DFT results

H at a regular Si–Si bond near the interface of SiO₂ on Si₀.₅Ge₀.₅(001) held at the Si lattice constant by strain (depth in Si₀.₅Ge₀.₅ = 1.6 Å, relative to interface 1) was studied in DFT-r2SCAN (remark: one site in one model; a metastable level in HSE06; its depth differs with its charge; the same calculation in HSE06 missed its lab check), where its +1/0 trap level above the Si₀.₅Ge₀.₅ valence band edge equals 0.16 eV and its 0/-1 trap level above the Si₀.₅Ge₀.₅ valence band edge equals 0.09 eV.